DFT results

With DFT-HSE06, we obtain for La incorporated on the Ba sublattice (LaBa) in BaEu2NiO5 in Immm, No. 71 (1 in 4) a largest local magnetic moment (spin contribution) of 6.112 Bohr magnetons.
With MS0, we obtain for a (001)-oriented Ba2VO4 surface in I4/mmm, No. 139 (13.3 Å film) a largest local magnetic moment (spin contribution) of 0.982 Bohr magnetons.
Calculations on alpha-Sr2VO4 in I4/mmm with DFT-PBEsol (remark: doubtful: differences from other cells or methods may come from unequal k-meshes, smearings or other settings) yield a largest local magnetic moment (spin contribution) of 0.563 Bohr magnetons.
With GAM, we obtain for a neutral P antisite on the S site (PS) in a sheet of YZnPS (32-atom cell) (remark: doubtful: differences from other cells or methods may come from unequal k-meshes, smearings or other settings) a largest local magnetic moment (spin contribution) of 0.292 Bohr magnetons.
Calculations on a (100)-oriented Co2Ge3O8 surface in C2/m, No. 12 (9.5 Å film) with HISS yield a largest local magnetic moment (spin contribution) of 2.681 Bohr magnetons.
Calculations on BaMoF6 in R-3m, No. 166 with DFT-r2SCAN yield a largest local magnetic moment (spin contribution) of 1.291 Bohr magnetons.
Calculations on As incorporated on the Zn sublattice (AsZn) in wolframite-type ZnMoO4 (1 in 4) with HISS (remark: doubtful: differences from other cells or methods may come from unequal k-meshes, smearings or other settings) yield a largest local magnetic moment (spin contribution) of 0.510 Bohr magnetons.
Calculations on a (001)-oriented NaPrO2 surface in I4_1/amd, No. 141 (5.4 Å film) with DFT-r2SCAN yield a largest local magnetic moment (spin contribution) of 1.857 Bohr magnetons.
Calculations on Mg2ZnNiO4 in Pm with AM05+U yield a largest local magnetic moment (spin contribution) of 1.761 Bohr magnetons.
With PBEsol+U, we obtain for a (0001)-oriented A-type Ho2O3 surface (11.5 Å film) (remark: not the ground state) a largest local magnetic moment (spin contribution) of 3.948 Bohr magnetons.
Calculations on Ru substituting for Hf in HfGeO4 in I41/a (25% Ru) with DSH (remark: doubtful: differences from other cells or methods may come from unequal k-meshes, smearings or other settings) yield a largest local magnetic moment (spin contribution) of 1.476 Bohr magnetons.
Calculations on the (11-20) surface of KGeVCl6 in P312 (9.8 Å film) with TASK yield a largest local magnetic moment (spin contribution) of 2.077 Bohr magnetons.
With DFT-r2SCAN, we obtain for a (001)-oriented Ca3FeN3 surface in Cmcm, No. 63 (7.4 Å film) a largest local magnetic moment (spin contribution) of 2.388 Bohr magnetons.
Calculations on Cr2TeO6 in P4_2/mnm, No. 136 with DFT-r2SCAN yield a largest local magnetic moment (spin contribution) of 2.561 Bohr magnetons. In the lab, it shows an ordered moment of 2.45 μB (for Cr, 4.2 K).
With DFT-HSE06, we obtain for a slab cut parallel to the (100) plane of GdVO4 (about 7 Å thick, with S for the outermost O) a largest local magnetic moment (spin contribution) of 6.931 Bohr magnetons.
With DFT (LDA), we obtain for a (010)-oriented Rb4IrO4 surface in C2/m, No. 12 (12.9 Å film) a largest local magnetic moment (spin contribution) of 1.470 Bohr magnetons.
With DFT-PBEsol, we obtain for the (11-20) surface of KCrSeTe in R3m (5.9 Å film) a largest local magnetic moment (spin contribution) of 3.068 Bohr magnetons.
Calculations on Hf2WIrO8 in Cmmm, No. 65 with optB86b-vdW (remark: doubtful) yield a largest local magnetic moment (spin contribution) of 0.149 Bohr magnetons.
Calculations on namansilite (NaMnSi2O6) with r2SCAN+rVV10 yield a largest local magnetic moment (spin contribution) of 3.437 Bohr magnetons.
Calculations on UPS in P4/nmm, No. 129 with HSE12 yield a largest local magnetic moment (spin contribution) of 1.852 Bohr magnetons. Measurements on it find an ordered moment of 1.6 μB (ZrSiS type, for U).
Calculations on Cr2CoGaO6 in R3, No. 146 with PBEsol+U yield a largest local magnetic moment (spin contribution) of 2.449 Bohr magnetons.
With r2SCAN+D3(BJ), we obtain for As incorporated on the Mg sublattice (AsMg) in MgO2 in Pa-3, No. 205 (1 in 16) (remark: doubtful: the cell's symmetry or starting geometry may have kept it from a lower structure) a largest local magnetic moment (spin contribution) of 0.069 Bohr magnetons.
With DFT-r2SCAN, we obtain for a (110)-oriented CsUAuTe3 surface in Cmcm, No. 63 (4.2 Å film) a largest local magnetic moment (spin contribution) of 2.397 Bohr magnetons.
Calculations on a (100)-oriented Ba2HoTaO6 surface in I4/m, No. 87 (5.9 Å film) with DFT-PBEsol (remark: doubtful: the result may have an error that comes from the set-up or the analysis) yield a largest local magnetic moment (spin contribution) of 3.797 Bohr magnetons.
With HISS, we obtain for a slab cut parallel to the (110) plane of Mg2Sc2MnS6 (about 10 Å thick (on the ordered crystal's own axes), with Te for the outermost S) a largest local magnetic moment (spin contribution) of 4.493 Bohr magnetons.
Calculations on Bi incorporated on the Ge sublattice (BiGe) in YAlGeO5 in Pbam, No. 55 (1 in 4) with r2SCAN+D3(BJ)-ATM yield a largest local magnetic moment (spin contribution) of 0.188 Bohr magnetons.
With PBEsol+SOC, we obtain for rhombohedral BiFeO3 a largest local magnetic moment (spin contribution) of 3.639 Bohr magnetons and a maximum on-site orbital magnetic moment (absolute value) of 0.025 Bohr magnetons. Measurements on BiFeO3 (R3c) find an ordered moment of 3.8 μB (for Fe, approximate).
With TASK, we obtain for H2CuSeO5 in P-1, No. 2 a largest local magnetic moment (spin contribution) of 0.717 Bohr magnetons.
With DFT-r2SCAN, we obtain for Sb incorporated on the Po sublattice (SbPo) (site 2 of 2) in Cs3PoSe in P-6, No. 174 (1 in 6) (remark: doubtful) a largest local magnetic moment (spin contribution) of 0.729 Bohr magnetons.
Calculations on Ti4MnSe8 in R-3m with DFT-r2SCAN yield a largest local magnetic moment (spin contribution) of 4.428 Bohr magnetons.
With DFT-HSE06, we obtain for FeSb2F8 in C2/m, No. 12 a largest local magnetic moment (spin contribution) of 3.632 Bohr magnetons.
Calculations on Cu incorporated on the Si sublattice (CuSi) in CdI2-type SiS2 (1 in 9) with MGGAC yield a largest local magnetic moment (spin contribution) of 0.334 Bohr magnetons.